We ran PBEsol on CrNi2Ag (P4/mmm) and found that its lowest optical phonon at the zone centre (negative if imaginary) is 105.1 cm⁻¹.

When rock-salt calcia (-1.6% strain applied along the [110] axis) is calculated with PBEsol, the lowest optical phonon at the zone centre (negative if imaginary) is 266.4 cm⁻¹, the mean electronic relative permittivity is 3.858 and the long-wavelength refractive index (mean over directions) is 1.964. Experiment gives unstrained CaO (Fm-3m) a refractive index of 1.83 (at 589.3 nm, 293 K). Experiment gives unstrained CaO (NaCl type, Fm-3m) an electronic permittivity of 3.28.

We ran PBEsol on Mo6SiAs (Pm-3) and found that its lowest optical phonon at the zone centre (negative if imaginary) is 127.0 cm⁻¹, its electron-phonon coupling constant λ is 0.498 and its electrons' mean free path at 300 K is 6.162 nm.

When Cs2KCo3Se6 (C2/m) is calculated with MACE-MPA-0 (machine-learned potential), the lowest optical phonon at the zone centre (negative if imaginary) is 45.28 cm⁻¹.

We ran r2SCAN on Cd3ZnO4 (P-43m) ((110)-plane biaxial strain: -0.5%) and found that its lowest optical phonon at the zone centre (negative if imaginary) is 73.70 cm⁻¹.

When MnAu2Ga (Fm-3m) (+2.4% strain along the [110] axis, no transverse cell relaxation) is calculated with HSE06, the lowest optical phonon at the zone centre (negative if imaginary) is 63.18 cm⁻¹.

We ran r2SCAN+D3(BJ) on vanadium(IV) selenide (R3m) and found that its lowest optical phonon at the zone centre (negative if imaginary) is 129.6 cm⁻¹.

We ran r2SCAN on Ta3Sb2 (R-3m) and found that its lowest optical phonon at the zone centre (negative if imaginary) is 41.32 cm⁻¹.

We ran MACE-MPA-0 (machine-learned potential) on 1:2 ordered perovskite barium calcium tantalate and found that its lowest optical phonon at the zone centre (negative if imaginary) is 61.81 cm⁻¹.

When YPd2Al (P63/mmc) is calculated with HSE06, the lowest optical phonon at the zone centre (negative if imaginary) is 73.39 cm⁻¹.

When B7NP6 (I-4m2) is calculated with PET-MAD-S 1.6 (machine-learned potential), the lowest optical phonon at the zone centre (negative if imaginary) is 13.22 cm⁻¹.

We ran BEEF-vdW on HfZrRh2As2 (P-4m2) and found that its lowest optical phonon at the zone centre (negative if imaginary) is 121.6 cm⁻¹.

When SrZrV2O8 (P-3m1) is calculated with PBEsol, the lowest optical phonon at the zone centre (negative if imaginary) is -59.45 cm⁻¹, the mean electronic relative permittivity is 4.084, the long-wavelength refractive index (mean over directions) is 2.021 and the birefringence (extraordinary less ordinary index) is -0.106.

When Sr2AuAs (Fm-3m) (fixed Ba2AuAs cell) is calculated with LDA, the lowest optical phonon at the zone centre (negative if imaginary) is 42.72 cm⁻¹.

When MgScPtAu (F-43m) (on the lattice of MgScPtCu) is calculated with HISS, the lowest optical phonon at the zone centre (negative if imaginary) is 80.33 cm⁻¹.

We ran PBEsol on Zr3TaV4Ge4 (I4mm) and found that its lowest optical phonon at the zone centre (negative if imaginary) is 100.3 cm⁻¹.

When Cs2HgIBr3 (Immm) is calculated with r2SCAN, the lowest optical phonon at the zone centre (negative if imaginary) is 14.83 cm⁻¹, the mean electronic relative permittivity is 3.756 and the long-wavelength refractive index (mean over directions) is 1.938.

We ran r2SCAN on In3GaAs4 (P-4m2) (+1.5% biaxial strain in the (110) plane) and found that its lowest optical phonon at the zone centre (negative if imaginary) is 49.35 cm⁻¹.

We ran PBEsol on Ag9Li (P4/mmm) and found that its lowest optical phonon at the zone centre (negative if imaginary) is 31.98 cm⁻¹.

When Al2B3N5 (R3m) ((0001)-plane biaxial strain: -1.5%) is calculated with PBEsol, the lowest optical phonon at the zone centre (negative if imaginary) is 129.1 cm⁻¹, the mean lattice thermal conductivity at 300 K is 113.9 W/(m K), the lattice thermal conductivity across the c axis at 300 K is 146.6 W/(m K) and the mean lattice thermal conductivity at 300 K with a single isotope of each element is 120.5 W/(m K).

When cubic titanium trialuminide (+1% strain applied along the [110] axis) is calculated with HSE12s, the lowest optical phonon at the zone centre (negative if imaginary) is 266.6 cm⁻¹.

When La2ZnPdO6 (R-3) is calculated with PET-OMat-S (machine-learned potential), the lowest optical phonon at the zone centre (negative if imaginary) is 52.73 cm⁻¹.

We ran r2SCAN+rVV10 on SnGeSeTe (P2_1/m) and found that its lowest optical phonon at the zone centre (negative if imaginary) is 29.67 cm⁻¹.

We ran MEAM (force field) on Mg5Y (Cmmm) (shear strain of +3.6% between the [001] and [100] directions) and found that its lowest optical phonon at the zone centre (negative if imaginary) is 110.5 cm⁻¹.

We ran r2SCAN on Ta2Nb7 (C2/m) ((100)-plane biaxial strain: -2%) and found that its lowest optical phonon at the zone centre (negative if imaginary) is 85.43 cm⁻¹.

We ran HSE06 on InB3As4 (P-4m2) and found that its lowest optical phonon at the zone centre (negative if imaginary) is 59.65 cm⁻¹.

When CuCdScS3 (Cm) is calculated with PBEsol, the lowest optical phonon at the zone centre (negative if imaginary) is 56.03 cm⁻¹, the mean electronic relative permittivity is 7.838 and the long-wavelength refractive index (mean over directions) is 2.800.

We ran PBEsol on In2GaAlP4 (Pmm2) and found that its lowest optical phonon at the zone centre (negative if imaginary) is 57.62 cm⁻¹, its mean lattice thermal conductivity at 300 K is 27.10 W/(m K) and its mean lattice thermal conductivity at 300 K with a single isotope of each element is 27.39 W/(m K).

We ran PBEsol on MgLi5 (P-62m) (on the lattice of MgSn5) and found that its lowest optical phonon at the zone centre (negative if imaginary) is 106.8 cm⁻¹.

We ran PBEsol on Hf2Ta2CN3 (Pmmm) and found that its lowest optical phonon at the zone centre (negative if imaginary) is 96.11 cm⁻¹, its electron-phonon coupling constant λ is 0.894 and its electrons' mean free path at 300 K is 3.994 nm.

When Nb2Pt (I4/mcm) (-1.6% biaxial strain in the (001) plane) is calculated with PBEsol, the lowest optical phonon at the zone centre (negative if imaginary) is 91.47 cm⁻¹.

When FrRb2TaO4 (I-42m) ((001)-plane biaxial strain: -2%) is calculated with PBEsol, the lowest optical phonon at the zone centre (negative if imaginary) is -47.55 cm⁻¹, the mean electronic relative permittivity is 2.922, the long-wavelength refractive index (mean over directions) is 1.709 and the birefringence (extraordinary less ordinary index) is -0.019.